* SrLaGa(010) surface (Cmcm): DFT (PBE) work function 2.42 eV
* MoSi2-type Zr<sub>2</sub>Pd(103) surface (I4/mmm): r2SCAN+rVV10 work function 3.95 eV
* IrPtGe(001) surface (Pnma): DFT (r2SCAN) work function 4.88 eV
* osmium(10-11) surface (P6<sub>3</sub>/mmc): DFT (PBE) work function 5.24 eV; vs experiment: Os (hcp, P63/mmc): work function 5.93 eV
* γ-zirconium monohydride(101) surface: r2SCAN+rVV10 work function 4.00 eV
* Ba<sub>2</sub>Pd<sub>2</sub>Zn(100) surface (C2/c): DFT (r2SCAN) work function 2.10 eV
* NbRh<sub>4</sub>(121) surface (I4/m): DFT (PBE) work function 4.81 eV
* AcThB2C2 (C2/m), (11-2) surface: DFT (r2SCAN) work function 2.38 eV